Simulation summary

| crystal | space group | system | theory | result |
|---|---|---|---|---|
| Sc₃Zn₂Ga₄ | C2/m | - | r2SCAN meta-GGA | states at the Fermi level per eV per atom of its element (Sc 3d) 0.95; states at the Fermi level per eV per atom of its element (Zn 3d) 0.017; states at the Fermi level per eV per atom of its element (Ga 4s) 0.013; states at the Fermi level per eV per atom of its element (Ga 4p) 0.23 |
| K₃Np(PO₄)₂ | P2₁/m | - | r2SCAN+U | magnetisation 0.23 T |
| Ag₂ZnSbS₄ | I4̄ | - | r2SCAN meta-GGA | mean Bader basin volume (Ag) 22.3 Å³; mean Bader basin volume (Zn) 13.5 Å³; mean Bader basin volume (Sb) 23.2 Å³; mean Bader basin volume (S) 27.0 Å³ |
| AgNbO₃ | R3̄ | - | r2SCAN meta-GGA | field gradient Vzz (Ag) -0.46 ×10²¹ V/m²; field gradient's asymmetry (Ag) 0.00; field gradient Vzz (Nb) 4.60 ×10²¹ V/m²; field gradient's asymmetry (Nb) 0.00; quadrupole coupling size (Nb) 35.6 MHz; highest NQR line (Nb) 5.93 MHz |
| LaPd₂Pt | P4/mmm | - | r2SCAN meta-GGA | electrons per atom (filled shells, La 5d) 2.2; band centre from the Fermi level (filled shells, La 5d) -3.10 eV; electrons per atom (filled shells, La 4f) 0.3; band centre from the Fermi level (filled shells, La 4f) -2.37 eV; electrons per atom (filled shells, Pd 4d) 9.3; band centre from the Fermi level (filled shells, Pd 4d) -2.57 eV |
| La₃IrIn | Cm | Mössbauer hyperfine parameters of 193Ir | r2SCAN meta-GGA | mean isomer shift against Ir metal 2.88 mm/s |
| orthorhombic Cr₂B | - | - | r2SCAN meta-GGA | nearest neighbours (B–B) 2.12 Å; nearest neighbours (Cr–B) 2.19 Å |
| Y₂NiSn₆ | Cmmm | - | r2SCAN meta-GGA | volume 24.2 Å³/atom |
| Ba₃Co₂O₈ | R3̄m | - | r2SCAN+U | bulk over shear modulus 2.28; longitudinal sound speed 4.75 km/s; transverse sound speed 2.50 km/s; mean sound speed 2.79 km/s; Debye temperature 335 K; minimum lattice thermal conductivity 0.88 W/(m K) |
| RhSi₃As₂ | P1 | - | r2SCAN meta-GGA | elastic constant (C24) -32.3 GPa; elastic constant (C25) -19.3 GPa; elastic constant (C26) 11.7 GPa; elastic constant (C34) 9.9 GPa; elastic constant (C35) 9.0 GPa; elastic constant (C36) -8.0 GPa |
| ScZrIn₂ | Pmmm | - | r2SCAN meta-GGA | mean Bader charge (Sc) 1.26 e; mean Bader charge (Zr) 0.84 e; mean Bader charge (In) -1.05 e |
| Sr3InP3 | Cmce | - | r2SCAN+rVV10 | electrons per atom (filled shells, In 5s) 1.0; band centre from the valence band top (filled shells, In 5s) -6.37 eV; electrons per atom (filled shells, In 5p) 2.0; electrons per atom (filled shells, P 3p) 4.6; band centre from the valence band top (filled shells, P 3p) -1.37 eV |
| Nb₂Se | P4/nmm | - | r2SCAN+rVV10 | resistivity times mean free path along worst axis 39.3 ×10⁻¹⁶ Ω m² |
| K₂Ca₂IrO₆ | C2/m | - | r2SCAN shifted to the HSE06 gap | refractive index at long wavelengths 2.03; electronic permittivity 4.12; refractive index at 589 nm 2.22; birefringence at long wavelengths 0.145; birefringence at 589 nm 0.264; onset of direct absorption at 1 per μm 2.47 eV |
| NaLiCoBr₄ | I4̄ | - | r2SCAN+U+rVV10 | quadrupole coupling size (Li) 0.055 MHz; highest NQR line (Li) 0.027 MHz; field gradient Vzz (Co) 6.06 ×10²¹ V/m²; field gradient's asymmetry (Co) 0.00; quadrupole coupling size (Co) 61.6 MHz; highest NQR line (Co) 13.2 MHz |
| La5Mg4Ag | P4/mmm | - | r2SCAN meta-GGA | energy of formation -0.15 eV/atom |
| Cd(NO3)(OH)·H2O | Pbca | - | HSE06 hybrid DFT | calculated least direct gap 5.21 eV; calculated band gap with spin-orbit coupling 5.21 eV |
| KGd₂CuSe₄ | Cmcm | - | r2SCAN+rVV10 | energy of formation -1.74 eV/atom |
| PuBrCl2 | Cc | - | r2SCAN+rVV10 | electron density of states mass 5.5 m_e; effective density of conduction states at 300 K 3.2e+20 per cm³; distance to the next conduction band of its spin 0.02 eV; distance to the conduction bottom of the other spin 1.67 eV; hole density of states mass 24 m_e; effective density of valence states at 300 K 3e+21 per cm³ |
| YTaRu₂ | Fm3̄m | Mössbauer hyperfine parameters of 99Ru | r2SCAN meta-GGA | isomer shift against Ru metal (Ru) -0.11 mm/s; quadrupole coupling (Ru) 0.00 mm/s |
| La3Cu2In3 | C2/m | - | r2SCAN meta-GGA | elastic constant (C11) 85.5 GPa; elastic constant (C12) 55.8 GPa; elastic constant (C13) 21.5 GPa; elastic constant (C22) 96.2 GPa; elastic constant (C23) 52.1 GPa; elastic constant (C33) 77.9 GPa |
| Rb₃CmV₂O₈ | P3̄m1 | - | HSE06 hybrid DFT | calculated least direct gap 4.79 eV; calculated band gap with spin-orbit coupling 4.08 eV |
| C₆H₁₈CoHgN₄Sb₂Se₅ | P1̄ | - | r2SCAN+rVV10 | mean Bader basin volume (N) 11.7 Å³; mean Bader basin volume (H) 5.4 Å³; mean Bader basin volume (Hg) 25.5 Å³; mean Bader basin volume (Co) 12.0 Å³; mean Bader basin volume (Sb) 27.2 Å³; mean Bader basin volume (C) 7.6 Å³ |
| SrWN₃ | P1 | - | r2SCAN meta-GGA | elastic constant (C24) 30.1 GPa; elastic constant (C25) 1.9 GPa; elastic constant (C26) 10.1 GPa; elastic constant (C34) 33.1 GPa; elastic constant (C35) 27.4 GPa; elastic constant (C36) -6.5 GPa |
| KLaSiS₄ | P2₁ | - | r2SCAN+rVV10 | mean electron mass 1.60 m_e |
| TiFe6Ge | P4/mmm | - | r2SCAN meta-GGA | energy of formation -0.10 eV/atom |
| La2Pt4AgGa3 | P-4m2 | - | r2SCAN meta-GGA | states at the Fermi level per eV per atom of its element (La 5d) 0.53; states at the Fermi level per eV per atom of its element (La 4f) 0.081; states at the Fermi level per eV per atom of its element (Pt 5d) 0.20; states at the Fermi level per eV per atom of its element (Ag 4d) 0.052; states at the Fermi level per eV per atom of its element (Ga 4s) 0.059; states at the Fermi level per eV per atom of its element (Ga 4p) 0.38 |
| BaInSn | P3m1 | - | r2SCAN meta-GGA | energy of formation -0.67 eV/atom |
| Sc₂Ti₂O₅Se₂ | I4/mmm | - | r2SCAN meta-GGA | bulk modulus 46 GPa |
| Rb₂Mg₃Cl₈ | C2/m | - | r2SCAN+rVV10 | mean Bader charge (Rb) 0.87 e; mean Bader charge (Mg) 1.74 e; mean Bader charge (Cl) -0.87 e |
| BaWO3(SeO3) | P21/c | - | r2SCAN meta-GGA | electrons per atom (filled shells, O 2p) 4.9; band centre from the valence band top (filled shells, O 2p) -2.29 eV |
| Li₂PbSnCl₆ | R3 | - | r2SCAN+rVV10 | field gradient Vzz (Pb) -7.10 ×10²¹ V/m²; field gradient's asymmetry (Pb) 0.00; field gradient Vzz (Sn) -6.62 ×10²¹ V/m²; field gradient's asymmetry (Sn) 0.00 |